First-principles data

Calculations on CsK2InCl6 (R3) (+2% biaxial strain in the (0001) plane, other dimensions held) with DFT-r2SCAN yield a lowest optical-branch frequency at the BZ center (negative for an imaginary mode) of 38.49 1/cm, an average high-frequency dielectric constant of 2.352, a static refractive index n(0) averaged over directions of 1.534 and a refractive index difference n_e − n_o of -0.007.
Calculations on SnPb3STeSe2 (Pmm2) (+1% uniaxial strain along [100]) with DFT-PBEsol yield a volume of 29 Å³ per atom.
Calculations on Mo3In (P4/mmm, No. 123) with optB88-vdW yield a lowest optical-branch frequency at the BZ center (negative for an imaginary mode) of 110.4 1/cm.
Calculations on ordered GaP0.75As0.25 (P3m1, No. 156) with DFT-r2SCAN yield a lowest optical-branch frequency at the BZ center (negative for an imaginary mode) of 59.36 1/cm, a mean κ_lat (T = 300 K) of 49.80 W/mK, a κ_L (⊥ c, 300 K) of 54.12 W/mK, a lattice thermal conductivity parallel to c (300 K) of 41.15 W/mK and an isotropic average of the lattice thermal conductivity tensor at room temperature in the absence of isotopic disorder of 51.83 W/mK.